First-principles data

Calculations on orthorhombic Ca2SiTe3Se (Amm2) with PET-OMat-S (machine-learned potential) (remark: doubtful: the cell and its end members may not have kept one structure) yield an energy of mixing ΔE_mix (reference states: Ca2SiSe4 and Ca2SiTe4, both in space group Cmmm) of 33.70 meV atom⁻¹.
With mBEEF, we obtain for orthorhombic Ca2SiTeSe3 (Amm2) (remark: doubtful: the cell and its end members may not have kept one structure) an energy of mixing ΔE_mix (reference states: Ca2SiSe4 and Ca2SiTe4, both in space group Cmmm) of -16.10 meV atom⁻¹.
Calculations on orthorhombic Ca2SiTe2Se2 (Cmmm) with HSE06 (remark: doubtful: it includes the strain energy of another functional's geometry) yield an energy of mixing ΔE_mix (reference states: Ca2SiSe4 and Ca2SiTe4, both in space group Cmmm) of 68.73 meV atom⁻¹.